Computed values

[r2SCAN+rVV10] cubic La2Hf2O7(110) deposited on bcc Mo(110) (remark: an idealized interface; this method failed its lab check): inverse interface capacitance with frozen ions = 2.1 m²/F, added equivalent oxide thickness with frozen ions = 0.7 Å
[r2SCAN+rVV10] cubic HfO2(111) deposited on monolayer HfS2 (remark: an idealized interface; this method failed its lab check): inverse interface capacitance with frozen ions = 6.8 m²/F, added equivalent oxide thickness with frozen ions = 2.3 Å
[r2SCAN+rVV10] cubic SrF2(110) deposited on α-Al(110) (remark: an idealized interface; this method failed its lab check): inverse interface capacitance with frozen ions = 1.3 m²/F, added equivalent oxide thickness with frozen ions = 0.5 Å
[r2SCAN+rVV10] X1-La2SiO5(010) deposited on fcc Pt(111), which rearranged (remark: an idealized interface; this method failed its lab check): inverse interface capacitance with frozen ions = 1.7 m²/F, added equivalent oxide thickness with frozen ions = 0.6 Å
[r2SCAN+rVV10] orthorhombic Si2CN4(100) deposited on cubic Fe(110) (remark: an idealized interface; this method failed its lab check): inverse interface capacitance with frozen ions = -4.0 m²/F, added equivalent oxide thickness with frozen ions = -1.4 Å
[r2SCAN+rVV10] I-42d SiO2(001), distorted by relaxation, on I4/mmm WSi2(001) (remark: an idealized interface; this method failed its lab check): inverse interface capacitance with frozen ions = 0.4 m²/F, added equivalent oxide thickness with frozen ions = 0.1 Å
[r2SCAN+rVV10] orthorhombic CaZrO3(010) deposited on fluorite-type NiSi2(110) (remark: an idealized interface; this method failed its lab check): inverse interface capacitance with frozen ions = 0.1 m²/F, added equivalent oxide thickness with frozen ions = 0.1 Å
[r2SCAN+rVV10] cubic BaF2(111) deposited on fcc Pt(111) (remark: an idealized interface; this method failed its lab check): inverse interface capacitance with frozen ions = 0.3 m²/F, added equivalent oxide thickness with frozen ions = 0.1 Å
[r2SCAN+rVV10] trigonal GeO2(10-10) deposited on hexagonal WC(11-20) (remark: an idealized interface; this method failed its lab check): inverse interface capacitance with frozen ions = -2.7 m²/F, added equivalent oxide thickness with frozen ions = -0.9 Å
[r2SCAN+rVV10] P42/nmc ZrO2(100), distorted by relaxation, on Fm-3m Au(110) (remark: an idealized interface; this method failed its lab check): inverse interface capacitance with frozen ions = 2.4 m²/F, added equivalent oxide thickness with frozen ions = 0.8 Å
[r2SCAN+rVV10] rock-salt MgO(100) deposited on hexagonal WC(10-10) (remark: an idealized interface; this method failed its lab check): inverse interface capacitance with frozen ions = -1.4 m²/F, added equivalent oxide thickness with frozen ions = -0.5 Å
[r2SCAN+rVV10] orthorhombic SrZrO3(101) deposited on hexagonal Ru(10-10) (remark: an idealized interface; this method failed its lab check): inverse interface capacitance with frozen ions = -2.3 m²/F, added equivalent oxide thickness with frozen ions = -0.8 Å
[r2SCAN+rVV10] perovskite LaLuO3(100) deposited on cubic NiAl(110) (remark: an idealized interface; this method failed its lab check): inverse interface capacitance with frozen ions = 0.7 m²/F, added equivalent oxide thickness with frozen ions = 0.2 Å
[r2SCAN+rVV10] zircon-type HfSiO4(110) deposited on rutile RuO2(100) (remark: an idealized interface; this method failed its lab check): inverse interface capacitance with frozen ions = -0.2 m²/F, added equivalent oxide thickness with frozen ions = -0.1 Å
[r2SCAN+rVV10] I41/amd ZrSiO4(110) on P63/mmc Ti(10-10) (remark: an idealized interface; this method failed its lab check): inverse interface capacitance with frozen ions = -3.1 m²/F, added equivalent oxide thickness with frozen ions = -1.1 Å
[r2SCAN+rVV10] orthorhombic YAlO3(100) deposited on fcc Au(110) (remark: an idealized interface; this method failed its lab check): inverse interface capacitance with frozen ions = 2.2 m²/F, added equivalent oxide thickness with frozen ions = 0.8 Å
[r2SCAN+rVV10] cubic C(100) deposited on hexagonal MoN(10-10) (remark: an idealized interface; this method failed its lab check): inverse interface capacitance with frozen ions = -0.7 m²/F, added equivalent oxide thickness with frozen ions = -0.3 Å
[r2SCAN+rVV10] cubic BaF2(110) deposited on monolayer HfS2 (remark: an idealized interface; this method failed its lab check): inverse interface capacitance with frozen ions = 9.5 m²/F, added equivalent oxide thickness with frozen ions = 3.3 Å
[r2SCAN+rVV10] cubic LaAlO3(110) deposited on bcc Nb(110) (remark: carriers leaked into the film; an idealized interface; this method failed its lab check): inverse interface capacitance with frozen ions = -2.2 m²/F, added equivalent oxide thickness with frozen ions = -0.8 Å
[r2SCAN+rVV10] SiO2(101) (P41212) deposited on monolayer HfSe2, which rearranged (remark: an idealized interface; this method failed its lab check): inverse interface capacitance with frozen ions = 2.4 m²/F, added equivalent oxide thickness with frozen ions = 0.8 Å
[r2SCAN+rVV10] P63mc AlN(10-10) on P42/mnm IrO2(110) (remark: an idealized interface; this method failed its lab check): inverse interface capacitance with frozen ions = 1.4 m²/F, added equivalent oxide thickness with frozen ions = 0.5 Å
[r2SCAN+rVV10] ferroelectric orthorhombic ZrO2(110) deposited on cubic CoSi2(110) (remark: an idealized interface; this method failed its lab check): inverse interface capacitance with frozen ions = 0.8 m²/F, added equivalent oxide thickness with frozen ions = 0.3 Å
[r2SCAN+rVV10] monoclinic La2Si2O7(001) deposited on hexagonal WC(10-10) (remark: an idealized interface; this method failed its lab check): inverse interface capacitance with frozen ions = 6.1 m²/F, added equivalent oxide thickness with frozen ions = 2.1 Å
[r2SCAN+rVV10] rock-salt MgO(100) deposited on cubic FeCo(110) (remark: an idealized interface; this method failed its lab check): inverse interface capacitance with frozen ions = -1.1 m²/F, added equivalent oxide thickness with frozen ions = -0.4 Å
[r2SCAN+rVV10] triclinic HfZrO4(110) deposited on fcc Au(100) (remark: an idealized interface; this method failed its lab check): inverse interface capacitance with frozen ions = 1.3 m²/F, added equivalent oxide thickness with frozen ions = 0.4 Å
[r2SCAN+rVV10] monoclinic HfZrO4(001) deposited on cubic TaN(100) (remark: carriers leaked into the film; an idealized interface; this method failed its lab check): inverse interface capacitance with frozen ions = -3.0 m²/F, added equivalent oxide thickness with frozen ions = -1.0 Å
[r2SCAN+rVV10] tetragonal LaOCl(001) deposited on cubic RuAl(100) (remark: an idealized interface; this method failed its lab check): inverse interface capacitance with frozen ions = -2.8 m²/F, added equivalent oxide thickness with frozen ions = -1.0 Å
[r2SCAN+rVV10] Pnma SrHfO3(001) on monolayer WSe2 (remark: an idealized interface; this method failed its lab check): inverse interface capacitance with frozen ions = 8.1 m²/F, added equivalent oxide thickness with frozen ions = 2.8 Å
[r2SCAN+rVV10] tetragonal BaTiO3(110) (distorted by relaxation) deposited on rutile IrO2(100) (remark: an idealized interface; this method failed its lab check): inverse interface capacitance with frozen ions = 2.1 m²/F, added equivalent oxide thickness with frozen ions = 0.7 Å
[r2SCAN+rVV10] tetragonal LaOF(001) deposited on fcc Cu(100) (remark: an idealized interface; this method failed its lab check): inverse interface capacitance with frozen ions = 0.0 m²/F, added equivalent oxide thickness with frozen ions = 0.0 Å
[r2SCAN+rVV10] perovskite YScO3(110) deposited on hexagonal MoN(11-20) (remark: an idealized interface; this method failed its lab check): inverse interface capacitance with frozen ions = -0.6 m²/F, added equivalent oxide thickness with frozen ions = -0.2 Å
[r2SCAN+rVV10] triclinic HfZrO4(001) deposited on α-Ta(100) (remark: an idealized interface; this method failed its lab check): inverse interface capacitance with frozen ions = -2.7 m²/F, added equivalent oxide thickness with frozen ions = -0.9 Å